Relaxed structures from a DFT study of these cases:
- an O vacancy with added 2 H near the interface of Al2O3 on GaN(0001)
- an O vacancy near the interface of Al2O3 on GaN(0001)

They can include metastable forms and reference structures, such as a clean host or a free molecule. Learned potentials proposed many of the starting structures, and made any amorphous part.

A periodic cell (Al52Ga75H6N75O78, charge +3, net moment 1 μB), relaxed in r2SCAN:
286
Lattice="11.4785 0 0 -0.4415 11.47 0 -0.3313 -0.3754 23.6772" pbc="T T T"
N 7.857 5.5 0.038
N 0.796 10.093 0.038
N 8.734 2.462 0.113
N 2.522 4.008 0.087
N 10.952 4.79 0.13
N 6.536 0.175 0.236
N 0.334 1.692 0.195
N 4.75 6.267 0.164
N 6.959 8.557 0.153
N 3.901 9.367 0.193
N 1.682 7.065 0.251
N 10.044 7.836 0.286
N 9.154 10.894 0.287
Ga 5.156 1.489 0.674
Ga 2.156 2.197 0.703
Ga 7.349 3.743 0.675
Ga 4.31 4.472 0.749
Ga 2.542 10.632 0.747
Ga 10.47 3.011 0.768
Ga 1.222 5.247 0.803
Ga 9.572 6.011 0.8
Ga 6.552 6.755 0.772
Ga 3.479 7.574 0.817
Ga 0.34 8.362 0.827
Ga 5.666 9.832 0.828
Ga 10.965 11.341 0.798
Ga 8.296 0.736 0.85
Ga 8.682 9.088 0.881
N 5.182 1.443 2.67
N 2.11 2.202 2.678
N 10.498 2.973 2.724
N 7.392 3.732 2.681
N 4.305 4.492 2.716
N 1.226 5.264 2.747
N 6.527 6.789 2.737
N 2.538 10.623 2.714
N 10.951 11.375 2.744
N 8.283 0.694 2.781
N 9.607 6.017 2.755
N 3.435 7.563 2.758
N 0.351 8.331 2.767
N 8.718 9.092 2.809
N 5.646 9.856 2.768
Ga 3.431 0.934 3.348
Ga 5.639 3.213 3.336
Ga 6.506 0.185 3.374
Ga 0.352 1.697 3.361
Ga 8.725 2.483 3.374
Ga 2.548 3.974 3.363
Ga 10.94 4.748 3.385
Ga 7.839 5.498 3.366
Ga 4.763 6.271 3.363
Ga 1.67 7.043 3.392
Ga 10.057 7.804 3.389
Ga 6.955 8.568 3.412
Ga 3.869 9.356 3.376
Ga 0.794 10.11 3.403
Ga 9.176 10.884 3.4
N 6.509 0.179 5.327
N 3.419 0.934 5.311
N 0.342 1.692 5.321
N 8.732 2.466 5.334
N 5.636 3.22 5.301
N 2.536 3.982 5.325
N 10.937 4.747 5.339
N 7.84 5.515 5.325
N 4.754 6.288 5.322
N 1.656 7.04 5.342
N 10.054 7.808 5.342
N 3.862 9.356 5.331
N 0.778 10.103 5.348
N 6.956 8.588 5.36
N 9.173 10.88 5.351
Ga 4.308 4.498 5.932
Ga 11.38 -0.085 5.988
Ga 8.275 0.679 5.973
Ga 5.178 1.446 5.959
Ga 2.097 2.2 5.977
Ga 10.5 2.964 5.977
Ga 7.396 3.733 5.956
Ga 1.217 5.26 5.987
Ga 9.607 6.024 5.963
Ga 6.521 6.798 5.962
Ga 3.42 7.569 5.95
Ga 0.335 8.32 5.986
Ga 8.736 9.092 5.979
Ga 5.623 9.873 5.975
Ga 2.536 10.629 5.98
N -0.088 -0.102 7.942
N 8.271 0.661 7.932
N 5.168 1.448 7.914
N 2.092 2.196 7.942
N 10.51 2.951 7.938
N 7.402 3.727 7.913
N 4.311 4.507 7.884
N 9.607 6.014 7.916
N 6.53 6.814 7.923
N 3.41 7.573 7.9
N 0.336 8.306 7.94
N 8.752 9.086 7.935
N 5.619 9.885 7.935
N 2.525 10.624 7.933
N 1.212 5.256 7.961
Ga 8.736 2.44 8.539
Ga 5.625 3.225 8.518
Ga 2.565 3.977 8.54
Ga 7.849 5.512 8.532
Ga 4.741 6.302 8.479
Ga 6.97 8.627 8.52
Ga 6.494 0.205 8.593
Ga 3.417 0.925 8.584
Ga 0.337 1.661 8.609
Ga 10.905 4.742 8.58
Ga 1.665 7.051 8.575
Ga 10.058 7.781 8.581
Ga 3.848 9.351 8.55
Ga 0.776 10.077 8.603
Ga 9.184 10.877 8.576
N 4.754 6.338 10.422
N 8.742 2.439 10.481
N 5.622 3.248 10.468
N 2.607 3.981 10.509
N 7.818 5.518 10.508
N 10.055 7.745 10.539
N 6.972 8.672 10.49
N 3.833 9.354 10.498
N 9.197 10.883 10.524
N 6.448 0.256 10.575
N 3.389 0.919 10.553
N 0.33 1.625 10.597
N 10.879 4.739 10.566
N 1.684 7.024 10.563
N 0.781 10.012 10.566
Ga 6.519 6.865 10.91
Ga 7.405 3.701 11.026
Ga 1.223 5.213 11.019
Ga 10.481 2.92 11.133
Ga 4.375 4.571 11.063
Ga 3.453 7.578 11.138
Ga 8.779 9.111 11.087
Ga 5.591 9.92 11.092
Ga 8.274 0.664 11.195
Ga 5.089 1.544 11.213
Ga 2.094 2.21 11.154
Ga 0.325 8.233 11.245
Ga 2.511 10.598 11.189
Ga 9.54 6.012 11.267
Ga -0.526 11.271 11.276
H 8.334 0.612 12.729
O 6.547 7.221 12.847
H 3.693 7.494 12.763
O 7.358 3.332 12.864
O 4.95 4.909 12.896
O 1.177 5.018 12.862
O 9.047 8.955 12.919
O 5.25 9.89 12.919
O 4.607 2.15 13.041
O 1.833 2.412 12.984
O 10.442 2.99 13.075
O 9.018 6.103 13.135
O -0.269 10.706 13.07
O 2.533 10.793 13.071
H 6.269 6.344 13.187
O 0.21 7.841 13.159
Al 5.721 3.378 13.71
Al 8.247 7.651 13.737
Al 0.576 3.548 13.787
Al 8.798 2.872 13.86
Al 0.829 6.37 13.943
Al 5.321 8.45 13.99
Al 4.075 10.876 14.016
Al 10.584 9.216 14.058
Al 4.013 5.65 14.243
Al 3.007 2.38 14.339
Al 1.11 11.139 14.259
O 8.675 1.331 14.757
O -0.279 5.206 14.831
O 2.428 6.284 14.78
O 6.976 8.599 14.834
O 5.594 0.445 14.947
Al 9.351 5.692 14.926
O 5.072 6.873 14.944
O 4.095 3.947 14.98
O 4.199 9.4 15.045
O 3.161 0.723 15.122
O 9.627 7.614 15.089
O 0.454 0.79 15.15
O 6.58 2.986 15.239
O 8.946 3.988 15.166
O 0.702 9.634 15.207
O 9.449 10.245 15.2
O 1.503 3.109 15.296
Al 10.179 0.502 15.37
Al 7.054 1.158 15.576
O 7.482 5.923 15.569
Al 7.987 9.633 15.953
Al 6.525 7.296 16.172
Al 7.45 4.207 16.291
Al 4.554 0.849 16.477
Al 0.698 2.003 16.592
Al -0.181 5.082 16.647
Al 2.345 6.541 16.559
O 7.263 11.073 16.555
O 10.38 1.462 16.818
Al 4.342 4.028 16.775
Al 4.03 9.167 16.76
O 9.679 5.807 16.907
O 0.662 6.56 16.885
O 2.536 8.25 16.874
Al 0.938 9.152 16.885
Al 9.63 7.595 17.057
O 7.953 8.233 17.059
O 6.179 1.434 17.18
O 3.845 2.397 17.189
O 5.298 8.004 17.329
O 5.929 4.587 17.375
O 3.207 5.271 17.413
O 10.725 8.95 17.415
O 0.059 3.566 17.459
O 3.991 10.792 17.464
O 8.504 3.808 17.757
Al 9.575 2.452 18.001
Al 7.165 0.364 18.077
O 1.577 1.413 18.085
O 1.536 9.891 18.461
O 8.514 1.192 18.735
Al 9.052 5.347 18.694
Al 3.271 2.317 18.89
O 9.691 7.199 18.953
Al 5.068 7.68 19.079
Al 10.283 9.365 19.108
Al 1.545 0.01 19.209
Al 5.887 4.649 19.232
O 2.142 3.69 19.321
O 8.684 10.136 19.347
O 5.917 10.81 19.255
O -0.623 11.069 19.3
Al 0.323 3.492 19.367
O 10.725 4.973 19.381
Al 2.919 5.335 19.399
O 4.638 6.019 19.434
O 1.672 6.66 19.435
O 3.745 8.842 19.365
Al 4.106 10.687 19.385
O 10.58 2.222 19.475
O 3.403 0.629 19.599
O 4.789 3.271 19.626
Al 1.934 8.469 19.628
Al 9.87 0.536 19.688
O 7.54 5.207 19.703
Al -0.202 6.676 19.793
O 6.502 8.109 19.926
Al 7.12 9.702 19.876
O 0.1 8.513 20.049
O 1.583 -0.263 21.135
O 6.724 2.092 21.333
O 0.538 3.646 21.296
O 3.033 5.145 21.306
O 3.976 10.628 21.323
O 9.323 0.645 21.413
O 2.037 8.666 21.448
Al 5.225 2.936 21.535
O 5.798 4.77 21.504
O 10.766 6.315 21.529
O 3.41 2.299 21.571
O 8.965 3.861 21.578
Al 7.603 5.135 21.645
O 7.246 9.764 21.642
Al 3.165 0.474 21.68
O 8.015 6.926 21.723
O 4.822 7.654 21.728
O 10.033 9.273 21.737
Al 0.476 9.608 21.764
Al 8.337 2.142 21.898
Al 2.231 3.647 21.873
Al 10.608 4.521 21.926
Al 6.629 8.077 21.888
Al 4.475 5.903 21.974
Al 3.656 9.012 22.017
Al 9.627 7.532 22.133
Al 8.769 10.489 22.143
H 6.24 -0.228 22.891
H -0.018 1.294 22.85
H 1.351 6.711 22.907
N 3.091 0.514 23.658
N 5.26 2.869 23.654

A periodic cell (Al52Ga75H6N75O78, charge +3, net moment 1 μB), relaxed in r2SCAN:
286
Lattice="11.4785 0 0 -0.4415 11.47 0 -0.3313 -0.3754 23.6772" pbc="T T T"
N 7.857 5.502 0.033
N 0.802 10.093 0.028
N 8.737 2.462 0.11
N 2.523 4.013 0.1
N 10.955 4.792 0.137
N 6.955 8.558 0.149
N 6.538 0.176 0.236
N 0.338 1.693 0.196
N 4.75 6.274 0.161
N 3.901 9.367 0.203
N 1.683 7.065 0.253
N 10.048 7.838 0.276
N 9.162 10.892 0.287
Ga 5.163 1.492 0.683
Ga 2.158 2.198 0.715
Ga 7.355 3.742 0.682
Ga 10.471 3.009 0.775
Ga 4.316 4.475 0.759
Ga 1.223 5.25 0.82
Ga 9.571 6.012 0.805
Ga 6.555 6.755 0.778
Ga 3.478 7.572 0.829
Ga 0.341 8.363 0.83
Ga 5.671 9.835 0.839
Ga 2.543 10.636 0.758
Ga 10.971 11.342 0.804
Ga 8.301 0.735 0.853
Ga 8.684 9.086 0.882
N 5.179 1.448 2.672
N 2.108 2.205 2.683
N 10.493 2.974 2.725
N 7.388 3.733 2.683
N 4.303 4.496 2.721
N 6.522 6.791 2.738
N 2.534 10.626 2.717
N 10.948 11.376 2.745
N 8.28 0.695 2.781
N 1.221 5.266 2.756
N 9.601 6.02 2.754
N 3.431 7.565 2.764
N 0.346 8.335 2.766
N 8.713 9.093 2.807
N 5.641 9.859 2.772
Ga 3.427 0.939 3.347
Ga 5.633 3.219 3.338
Ga 6.501 0.189 3.37
Ga 0.346 1.7 3.357
Ga 8.718 2.486 3.371
Ga 2.544 3.979 3.363
Ga 10.93 4.752 3.381
Ga 7.831 5.503 3.363
Ga 4.756 6.276 3.364
Ga 1.663 7.049 3.392
Ga 10.049 7.807 3.385
Ga 6.948 8.572 3.409
Ga 3.862 9.361 3.374
Ga 0.788 10.114 3.402
Ga 9.17 10.886 3.394
N 6.501 0.181 5.327
N 3.414 0.933 5.315
N 0.334 1.692 5.321
N 8.723 2.466 5.335
N 5.628 3.223 5.311
N 2.531 3.982 5.333
N 10.926 4.747 5.34
N 7.831 5.517 5.326
N 4.745 6.289 5.329
N 1.648 7.042 5.344
N 10.045 7.808 5.341
N 3.853 9.357 5.333
N 9.164 10.881 5.349
N 6.946 8.59 5.361
N 0.771 10.105 5.35
Ga 7.394 3.734 5.947
Ga 4.304 4.499 5.928
Ga 3.413 7.569 5.94
Ga 11.372 -0.087 5.975
Ga 8.267 0.678 5.961
Ga 5.174 1.443 5.95
Ga 2.09 2.195 5.962
Ga 10.493 2.962 5.966
Ga 1.206 5.26 5.969
Ga 9.599 6.023 5.953
Ga 6.515 6.798 5.951
Ga 0.326 8.319 5.973
Ga 8.728 9.091 5.965
Ga 5.615 9.874 5.962
Ga 2.53 10.627 5.972
N -0.104 -0.104 7.939
N 8.255 0.662 7.932
N 5.158 1.446 7.919
N 2.079 2.189 7.94
N 10.498 2.949 7.938
N 7.396 3.731 7.915
N 4.3 4.511 7.904
N 9.591 6.015 7.915
N 6.517 6.82 7.922
N 3.397 7.574 7.904
N 0.321 8.306 7.936
N 8.736 9.086 7.928
N 5.599 9.888 7.932
N 2.514 10.623 7.938
N 1.194 5.256 7.954
Ga 8.725 2.439 8.527
Ga 5.626 3.221 8.489
Ga 2.534 3.974 8.502
Ga 7.831 5.521 8.527
Ga 4.735 6.32 8.464
Ga 6.952 8.635 8.504
Ga 3.834 9.351 8.542
Ga 6.482 0.199 8.585
Ga 3.406 0.924 8.573
Ga 0.321 1.658 8.591
Ga 10.888 4.743 8.564
Ga 1.648 7.05 8.552
Ga 10.04 7.784 8.563
Ga 0.76 10.077 8.582
Ga 9.165 10.876 8.558
N 4.748 6.344 10.444
N 8.729 2.436 10.48
N 5.621 3.248 10.47
N 2.573 3.971 10.493
N 7.795 5.528 10.509
N 10.03 7.748 10.528
N 6.943 8.699 10.47
N 3.812 9.348 10.511
N 9.172 10.88 10.512
N 6.43 0.253 10.588
N 3.382 0.919 10.56
N 0.315 1.617 10.595
N 10.863 4.734 10.563
N 1.653 7.017 10.551
N 0.763 10.011 10.556
Ga 4.339 4.559 10.896
Ga 7.41 3.709 11.018
Ga 1.199 5.213 11.011
Ga 6.52 6.901 10.954
Ga 2.075 2.197 11.143
Ga 10.471 2.916 11.119
Ga 8.747 9.108 11.07
Ga 5.562 9.921 11.106
Ga 8.261 0.661 11.191
Ga 5.085 1.543 11.195
Ga 9.526 6.01 11.247
Ga 3.413 7.568 11.16
Ga 0.298 8.231 11.217
Ga 2.488 10.595 11.171
Ga -0.557 11.26 11.241
H 8.318 0.604 12.727
O 6.505 7.252 12.827
O 7.379 3.32 12.867
O 1.184 5.008 12.865
H 5.769 5.758 12.916
O 8.977 8.911 12.905
O 1.85 2.413 12.98
O 5.103 5.001 12.991
O 5.143 9.889 12.965
O -0.344 10.649 13.042
O 4.63 2.182 13.054
O 10.458 2.979 13.074
O 9.008 6.072 13.117
O 0.171 7.824 13.141
O 2.478 10.801 13.077
Al 5.788 3.344 13.741
Al 8.133 7.582 13.663
Al 0.585 3.534 13.779
Al 8.826 2.869 13.858
Al 0.791 6.359 13.926
Al 5.432 8.371 13.853
Al 10.487 9.139 14.017
Al 4.015 10.99 14.024
Al 1.012 11.073 14.183
Al 3.014 2.391 14.341
Al 3.971 5.689 14.32
O 8.704 1.329 14.755
O -0.294 5.205 14.835
O 2.377 6.325 14.802
O 6.934 8.625 14.849
Al 9.327 5.704 14.907
O 4.989 6.961 14.95
H 3.136 8.924 14.881
O 5.675 0.341 14.981
O 4.089 3.98 14.965
O 0.474 0.764 15.121
O 3.284 0.76 15.104
O 9.601 7.608 15.067
O 3.951 9.41 15.104
O 8.934 3.994 15.162
O 0.735 9.598 15.183
O 9.452 10.223 15.177
O 6.585 2.955 15.268
O 1.509 3.093 15.296
Al 10.192 0.474 15.362
O 7.431 5.922 15.543
Al 7.105 1.126 15.598
Al 7.995 9.623 15.947
Al 6.51 7.314 16.165
Al 7.459 4.207 16.307
Al 4.61 0.87 16.491
Al 0.708 1.979 16.585
Al 2.279 6.516 16.603
O 7.329 11.078 16.583
Al -0.244 5.057 16.653
O 10.408 1.409 16.818
Al 4.359 4.037 16.779
O 9.627 5.809 16.892
O 0.609 6.515 16.946
O 2.484 8.233 16.864
Al 0.904 9.186 16.884
O 7.945 8.224 17.048
Al 3.975 9.157 17.003
Al 9.621 7.592 17.055
O 6.224 1.428 17.192
O 3.875 2.407 17.188
O 5.302 7.998 17.339
O 0.006 3.527 17.439
O 5.942 4.584 17.385
O 3.219 5.276 17.393
O 10.704 8.965 17.402
O 4.018 10.837 17.488
O 8.525 3.795 17.757
Al 9.641 2.462 17.988
Al 7.22 0.374 18.101
O 1.603 1.4 18.058
O 1.545 9.909 18.434
O 8.556 1.222 18.743
Al 9.045 5.345 18.697
Al 3.287 2.329 18.89
O 9.693 7.207 18.941
Al 5.098 7.666 19.103
Al 10.277 9.362 19.115
Al 1.554 0.02 19.209
O 3.763 8.871 19.217
O 2.14 3.699 19.281
Al 5.895 4.641 19.255
O 10.741 4.984 19.332
O 8.685 10.149 19.328
O 5.944 10.832 19.271
O -0.61 11.062 19.299
Al 0.335 3.508 19.383
Al 2.933 5.329 19.415
O 4.645 6.015 19.424
O 1.704 6.668 19.421
Al 4.141 10.737 19.417
O 10.629 2.215 19.48
O 3.411 0.647 19.605
O 4.781 3.277 19.625
Al 1.939 8.479 19.607
Al 9.895 0.546 19.697
O 7.546 5.208 19.704
Al -0.191 6.677 19.771
O 6.526 8.118 19.926
Al 7.138 9.711 19.89
O 0.118 8.507 20.018
O 1.593 -0.258 21.127
O 6.731 2.108 21.32
O 0.552 3.678 21.289
O 3.041 5.141 21.303
O 3.981 10.619 21.309
O 9.333 0.647 21.412
O 2.065 8.685 21.411
O 5.801 4.778 21.491
O 10.769 6.313 21.505
O 3.407 2.309 21.572
Al 5.23 2.939 21.571
O 8.978 3.866 21.571
O 7.263 9.767 21.648
Al 3.164 0.484 21.698
Al 7.611 5.136 21.666
O 8.021 6.93 21.717
O 4.816 7.666 21.687
O 10.046 9.275 21.708
Al 0.49 9.616 21.767
Al 8.342 2.146 21.902
Al 2.236 3.655 21.904
Al 10.615 4.527 21.949
Al 6.64 8.082 21.902
Al 4.476 5.908 21.984
Al 3.66 9.018 22.048
Al 9.636 7.532 22.128
Al 8.786 10.493 22.152
H 6.247 -0.228 22.892
H -0.014 1.295 22.852
H 1.351 6.703 22.909
N 5.262 2.874 23.65
N 3.096 0.515 23.657

A periodic cell (Al52Ga75H6N75O78, charge +3, net moment 1 μB), relaxed in r2SCAN:
286
Lattice="11.4785 0 0 -0.4415 11.47 0 -0.3313 -0.3754 23.6772" pbc="T T T"
N 7.859 5.501 0.033
N 0.799 10.091 0.038
N 8.737 2.463 0.114
N 2.523 4.007 0.087
N 10.953 4.788 0.128
N 6.962 8.556 0.149
N 6.539 0.175 0.235
N 0.336 1.69 0.195
N 4.753 6.267 0.16
N 3.908 9.364 0.191
N 1.684 7.063 0.252
N 10.046 7.834 0.286
N 9.156 10.893 0.286
Ga 5.161 1.488 0.677
Ga 2.158 2.194 0.705
Ga 7.351 3.742 0.674
Ga 4.311 4.471 0.748
Ga 2.546 10.628 0.748
Ga 10.473 3.009 0.77
Ga 1.223 5.246 0.805
Ga 9.573 6.009 0.8
Ga 6.555 6.754 0.771
Ga 3.481 7.572 0.816
Ga 0.343 8.36 0.829
Ga 5.671 9.832 0.828
Ga 10.968 11.339 0.798
Ga 8.3 0.736 0.85
Ga 8.685 9.087 0.882
N 5.183 1.442 2.671
N 2.111 2.2 2.678
N 10.498 2.972 2.724
N 7.392 3.731 2.679
N 4.305 4.49 2.714
N 1.225 5.262 2.748
N 6.528 6.787 2.734
N 2.54 10.619 2.713
N 10.952 11.373 2.743
N 8.284 0.693 2.781
N 9.607 6.016 2.752
N 3.436 7.561 2.756
N 0.351 8.329 2.768
N 8.719 9.091 2.808
N 5.647 9.854 2.766
Ga 3.432 0.932 3.346
Ga 5.639 3.213 3.338
Ga 6.507 0.182 3.373
Ga 0.351 1.695 3.36
Ga 8.724 2.483 3.374
Ga 2.548 3.973 3.362
Ga 10.938 4.747 3.385
Ga 7.839 5.497 3.365
Ga 4.762 6.27 3.361
Ga 1.671 7.042 3.393
Ga 10.056 7.801 3.389
Ga 6.955 8.567 3.41
Ga 3.87 9.353 3.376
Ga 0.795 10.109 3.402
Ga 9.177 10.883 3.399
N 6.508 0.176 5.325
N 3.418 0.929 5.308
N 0.339 1.691 5.319
N 8.729 2.466 5.334
N 5.635 3.22 5.303
N 2.535 3.98 5.324
N 10.932 4.747 5.339
N 7.839 5.513 5.32
N 4.752 6.286 5.316
N 1.656 7.039 5.342
N 10.052 7.804 5.342
N 3.861 9.352 5.329
N 0.778 10.101 5.347
N 9.173 10.879 5.349
N 6.955 8.586 5.355
Ga 4.307 4.499 5.935
Ga 11.379 -0.087 5.987
Ga 8.274 0.678 5.971
Ga 5.176 1.443 5.954
Ga 2.095 2.197 5.972
Ga 10.497 2.963 5.977
Ga 7.395 3.736 5.96
Ga 1.212 5.258 5.983
Ga 9.601 6.022 5.97
Ga 6.519 6.795 5.957
Ga 3.421 7.564 5.953
Ga 0.333 8.318 5.985
Ga 8.734 9.09 5.978
Ga 5.623 9.869 5.976
Ga 2.536 10.624 5.979
N -0.09 -0.104 7.942
N 8.27 0.661 7.929
N 5.163 1.44 7.905
N 2.088 2.19 7.935
N 10.505 2.951 7.94
N 7.4 3.733 7.917
N 4.308 4.51 7.887
N 9.595 6.013 7.925
N 6.529 6.811 7.905
N 3.411 7.566 7.903
N 0.331 8.304 7.938
N 8.749 9.085 7.929
N 5.616 9.877 7.932
N 2.525 10.617 7.933
N 1.202 5.253 7.953
Ga 8.73 2.441 8.539
Ga 5.622 3.217 8.507
Ga 2.556 3.974 8.526
Ga 4.757 6.307 8.495
Ga 6.968 8.61 8.525
Ga 6.492 0.198 8.585
Ga 3.414 0.918 8.58
Ga 0.333 1.661 8.606
Ga 10.898 4.743 8.581
Ga 7.83 5.525 8.557
Ga 1.661 7.046 8.566
Ga 10.052 7.782 8.581
Ga 3.848 9.344 8.555
Ga 0.776 10.074 8.601
Ga 9.18 10.874 8.575
N 4.768 6.338 10.431
N 3.38 0.91 10.549
N 8.733 2.441 10.481
N 5.614 3.228 10.45
N 2.586 3.973 10.489
N 7.796 5.529 10.532
N 1.669 7.018 10.548
N 10.047 7.748 10.541
N 6.976 8.659 10.468
N 3.833 9.34 10.509
N 9.198 10.886 10.522
N 6.447 0.249 10.562
N 0.323 1.629 10.596
N 10.873 4.74 10.575
N 0.784 10.012 10.565
Ga 7.389 3.706 11.014
Ga 4.361 4.558 11.011
Ga 1.218 5.211 11.014
Ga 2.09 2.206 11.147
Ga 10.47 2.921 11.129
Ga 6.505 6.87 11.083
Ga 3.442 7.554 11.13
Ga 8.764 9.114 11.088
Ga 5.609 9.902 11.066
Ga 8.267 0.662 11.189
Ga 5.084 1.525 11.207
Ga 0.319 8.234 11.229
Ga 2.517 10.59 11.198
Ga 9.525 6.015 11.262
Ga -0.524 11.275 11.268
H 8.326 0.611 12.725
O 7.328 3.328 12.849
O 4.821 4.801 12.839
H 3.596 7.386 12.751
O 1.22 5.034 12.878
O 6.602 7.407 12.88
O 9.079 8.996 12.928
O 5.305 9.905 12.901
O 4.607 2.08 13.042
O 1.824 2.418 12.983
O 10.424 3.014 13.082
O 9.031 6.132 13.141
O -0.23 10.74 13.065
O 2.57 10.786 13.089
O 0.209 7.866 13.157
Al 5.685 3.351 13.665
Al 8.213 7.682 13.677
Al 8.768 2.909 13.85
Al 0.568 3.554 13.78
Al 0.8 6.392 13.94
Al 5.473 8.422 13.912
Al 10.61 9.259 14.03
Al 4.133 10.793 13.986
Al 3.832 5.564 14.098
Al 2.984 2.378 14.348
Al 1.142 11.179 14.271
H 5.903 6.225 14.705
O 8.653 1.372 14.756
O -0.299 5.215 14.823
O 2.382 6.316 14.805
O 5.047 6.708 14.805
Al 9.352 5.733 14.914
O 5.566 0.4 14.964
O 4.017 3.932 14.965
O 6.997 8.604 14.966
O 4.269 9.281 14.997
O 0.449 0.825 15.138
O 8.858 4.056 15.139
O 9.624 7.623 15.109
O 3.108 0.748 15.161
O 6.521 2.996 15.225
O 0.74 9.674 15.211
O 9.495 10.293 15.18
Al 10.179 0.556 15.344
O 1.471 3.136 15.297
Al 7.023 1.165 15.565
O 7.376 5.976 15.679
Al 8.072 9.694 15.967
Al 7.398 4.206 16.31
Al 6.758 7.456 16.41
Al 4.521 0.842 16.471
Al 0.694 2.013 16.595
Al -0.199 5.07 16.639
Al 2.3 6.548 16.583
O 7.287 11.105 16.55
Al 4.063 9.141 16.72
O 10.369 1.482 16.812
Al 4.302 4.032 16.758
O 9.658 5.808 16.899
O 0.612 6.566 16.901
O 2.548 8.255 16.877
Al 0.987 9.232 16.894
Al 9.765 7.599 17.054
O 6.156 1.43 17.17
O 3.828 2.4 17.195
O 8.108 8.349 17.157
O 5.334 7.986 17.341
O 5.891 4.537 17.393
O 3.179 5.279 17.414
O 10.787 8.994 17.426
O 3.991 10.761 17.43
O 0.056 3.571 17.466
O 8.495 3.806 17.746
Al 9.56 2.45 18.008
Al 7.157 0.378 18.071
O 1.561 1.419 18.093
O 1.572 9.917 18.484
O 8.504 1.193 18.746
Al 9.057 5.345 18.688
Al 3.283 2.323 18.903
O 9.739 7.211 18.941
Al 5.064 7.671 19.114
Al 10.293 9.37 19.12
Al 1.549 0.026 19.226
Al 5.881 4.632 19.238
O 5.911 10.803 19.234
O 2.142 3.69 19.325
O -0.615 11.075 19.312
Al 0.322 3.488 19.37
O 10.724 4.972 19.383
Al 2.915 5.333 19.403
O 4.635 6.008 19.431
O 1.678 6.666 19.431
O 3.751 8.832 19.366
O 8.694 10.15 19.369
Al 4.097 10.678 19.366
O 10.571 2.224 19.476
O 3.413 0.63 19.584
O 4.789 3.257 19.645
Al 1.941 8.475 19.638
Al 9.868 0.534 19.695
O 7.538 5.217 19.687
Al -0.186 6.675 19.8
O 6.522 8.11 19.908
Al 7.122 9.713 19.877
O 0.116 8.523 20.058
O 1.592 -0.259 21.142
O 6.728 2.09 21.334
O 0.538 3.643 21.295
O 3.033 5.144 21.307
O 3.979 10.626 21.314
O 9.326 0.648 21.419
Al 5.227 2.928 21.545
O 5.804 4.769 21.495
O 10.775 6.315 21.53
O 2.048 8.665 21.454
O 3.406 2.293 21.572
O 8.965 3.864 21.572
Al 7.607 5.136 21.647
O 7.241 9.768 21.641
Al 3.173 0.47 21.692
O 8.023 6.927 21.715
O 4.833 7.652 21.708
O 10.034 9.272 21.736
Al 0.483 9.608 21.768
Al 8.34 2.143 21.901
Al 2.231 3.644 21.876
Al 10.609 4.52 21.927
Al 6.639 8.077 21.89
Al 4.478 5.899 21.974
Al 3.666 9.013 22.019
Al 9.634 7.531 22.136
Al 8.771 10.488 22.143
H 6.244 -0.228 22.891
H -0.016 1.293 22.85
H 1.352 6.709 22.908
N 3.097 0.511 23.662
N 5.262 2.869 23.65
